CHC adsorbed on Mo(111) (cell cross-section 1.2 nm^2) was studied in r2SCAN+rVV10//rev-vdW-DF2 (remark: lies above a mixture of thinner and denser layers in rev-vdW-DF2), where its average formation energy per adsorbate at a coverage of 11.6 nm⁻², relative to gas-phase CH4 and H2 equals 2.96 eV. Within RPBE//rev-vdW-DF2, ethylcyclopentadienyl on the Ru(10-15) surface (cell cross-section 1.35 nm^2) (remark: not checked against measurements) is found to have an average formation energy per adsorbate at a coverage of 0.7 nm⁻², relative to gas-phase CH4 and H2 of 6.76 eV, an average formation energy per adsorbate at a coverage of 1.5 nm⁻², relative to gas-phase CH4 and H2 of 6.86 eV, an average formation energy per adsorbate at a coverage of 2.2 nm⁻², relative to gas-phase CH4 and H2 of 7.08 eV and an average formation energy per adsorbate at a coverage of 3.0 nm⁻², relative to gas-phase CH4 and H2 of 7.35 eV. Within r2SCAN+rVV10//rev-vdW-DF2, an adlayer of atomic C on Si-terminated Mo5Si3(110) (1.01 nm² cell) (remark: not checked against measurements; the surface itself rearranges; lies above a mixture of thinner and denser layers in rev-vdW-DF2) is found to have an average formation energy per adsorbate at a coverage of 6.0 nm⁻², relative to gas-phase CH4 and H2 of 2.52 eV. an adlayer of EtCp on Co/Si-terminated CoSi(100) (1.56 nm² cell) was studied in rev-vdW-DF2 (remark: not checked against measurements), where its average formation energy per adsorbate at a coverage of 0.6 nm⁻², relative to gas-phase CH4 and H2 equals 5.59 eV, its average formation energy per adsorbate at a coverage of 1.3 nm⁻², relative to gas-phase CH4 and H2 equals 5.58 eV, its average formation energy per adsorbate at a coverage of 1.9 nm⁻², relative to gas-phase CH4 and H2 equals 5.66 eV, its average formation energy per adsorbate at a coverage of 2.6 nm⁻², relative to gas-phase CH4 and H2 equals 5.75 eV and its average formation energy per adsorbate at a coverage of 3.8 nm⁻², relative to gas-phase CH4 and H2 equals 6.37 eV.